Formula & Case & Functional & S 2p3/2 BE (vs. E_vac, one-point calibration to experiment) [eV] & S 2p3/2 CLS relative to S coordinated to 2 H in an isolated H2S molecule [eV] \\
\hline
gaseous sulfur tetrafluoride (SF4) & S atom (bonded to 4 F), one molecule in free space & PBEsol ΔSCF on r²SCAN+rVV10 geometries & 177.05 & 6.85 \\